First-principles data

Measurements on HfTiO4 (orthorhombic, Pbcn) find an optical gap of 3.42 eV (nanostructure, nanocrystalline sputtered film, allowed indirect transition, optical transmission).
Task: estimate the r2SCAN meta-GGA result for HfTiO4(001) surface (space group #12) (21.6 Å thick layer).
Answer: computed Eg 3.02 eV